DFT results

When Ag3Mg2SbO6 [P3112] is calculated with r²SCAN shifted to the HSE06 gap, the refractive index perpendicular to the c axis at 589 nm is 2.26 and the index of refraction along c at a wavelength of 589 nm is 2.16. When MgPt4In3 [I4/mmm, No. 139] is calculated with DFT-r2SCAN, the stiffness matrix element C11 is 231 GPa, the stiffness matrix element C12 is 101 GPa, the stiffness matrix element C13 is 119 GPa, the stiffness matrix element C33 is 265 GPa, the stiffness matrix element C44 is 56.8 GPa and the stiffness matrix element C66 is 6.9 GPa. We ran DFT-r2SCAN on La2Ru2Al2C [C2/m, No. 12] and found that its formation enthalpy is -0.54 eV/atom. When RbLiSeCl6 [P312] is calculated with r²SCAN+rVV10, the energy offset between the first and second valence bands is 0.24 eV. When Cu2C4N2H3SCl [P-1] is calculated with r²SCAN+rVV10, the ratio of bulk to shear moduli (K/G) is 2.60, the longitudinal sound velocity is 3.39 km s⁻¹, the transverse wave speed c_T is 1.71 km s⁻¹, the v_m is 1.92 km s⁻¹, the T_D is 251 K and the minimal lattice thermal conductivity (k_min) is 0.73 W m-1 K-1. We ran DFT-r2SCAN on CsTl5O8 [C2/m, No. 12] and found that its electron density-of-states effective mass is 0.28 m0, its effective density of states in the conduction band at 300 K is 3.8e+18 cm⁻³, its CB1–CB2 separation is 2.65 eV, its hole effective mass is 4.2 m0, its hole DOS effective mass is 9.7 m0 and its effective density of states for holes at T = 300 K is 7.6e+20 cm⁻³. When Cs3GaS3 [C2/m, No. 12] is calculated with r²SCAN+rVV10, the hydrostatic pressure coefficient of the energy gap is 190 meV/GPa, the calculated volume deformation potential of the band gap a_V is -3.36 eV, the calculated derivative of the smallest direct gap with respect to ln V is -3.36 eV and the bulk modulus (K) is 17.7 GPa. When Zr4Nb2C3Sb3 [C2/c, No. 15] is calculated with DFT-r2SCAN, the first-neighbor distance r(Nb–C) is 2.24 angstrom, the first-neighbor distance r(Zr–C) is 2.33 angstrom and the first-neighbor distance r(Zr–Sb) is 2.96 angstrom.